{"formula": "CdGaZr₄", "sg": "I422, No. 97", "xc": "HSE06", "remark": "without LO-TO splitting", "highest-frequency Γ mode without LO–TO splitting [1/cm]": 267}
{"formula": "SnGe4C", "sg": "I-4m2", "case": "at 1 GPa", "xc": "HSE06", "remark": "without LO-TO splitting", "highest-frequency Γ mode without LO–TO splitting [1/cm]": 522}
{"formula": "AsGaNa", "sg": "C2/m, No. 12", "xc": "rVV10", "remark": "without LO-TO splitting", "highest-frequency Γ mode without LO–TO splitting [1/cm]": 243}
{"formula": "Al₂B₂InN₅", "sg": "Imm2, No. 44", "case": "-3% uniaxial strain along [001]", "xc": "PBEsol", "remark": "without LO-TO splitting", "highest-frequency Γ mode without LO–TO splitting [1/cm]": 943}
{"formula": "InAl3P4", "sg": "P3m1", "case": "+6.75% shear strain between [0001] and [1-100]", "xc": "r²SCAN", "remark": "without LO-TO splitting", "highest-frequency Γ mode without LO–TO splitting [1/cm]": 460}
{"formula": "AlGa₄N₄Sb", "sg": "R3m, No. 160", "xc": "r²SCAN", "remark": "without LO-TO splitting", "highest-frequency Γ mode without LO–TO splitting [1/cm]": 725}
{"formula": "PdInO2", "sg": "P63/mmc", "xc": "SevenNet-l3i5 (machine-learned potential)", "remark": "without LO-TO splitting", "highest-frequency Γ mode without LO–TO splitting [1/cm]": 677}
{"formula": "ordered In₀.₄Al₀.₆N", "sg": "I4̄m2, No. 119", "case": "on the lattice of In2Ga3N5", "xc": "HSE06", "remark": "without LO-TO splitting", "highest-frequency Γ mode without LO–TO splitting [1/cm]": 737}
{"formula": "ordered In₀.₅Al₀.₅P", "sg": "P4̄m2, No. 115", "case": "at 2 GPa", "xc": "HSE06", "remark": "without LO-TO splitting", "highest-frequency Γ mode without LO–TO splitting [1/cm]": 445}
{"formula": "ordered Sn₀.₁₈₇₅Si₀.₃₁₂₅Ge₀.₅", "sg": "R3m, No. 160", "xc": "PBEsol", "remark": "without LO-TO splitting", "highest-frequency Γ mode without LO–TO splitting [1/cm]": 387}
{"formula": "ordered Sn₀.₄Ge₀.₆S₀.₄Te₀.₆", "sg": "Cm, No. 8", "case": "+0.5% uniaxial strain along [100]", "xc": "r²SCAN", "remark": "without LO-TO splitting", "highest-frequency Γ mode without LO–TO splitting [1/cm]": 254}
{"formula": "Al₅CaRh", "sg": "P4/mmm, No. 123", "xc": "PBEsol", "remark": "without LO-TO splitting", "highest-frequency Γ mode without LO–TO splitting [1/cm]": 349}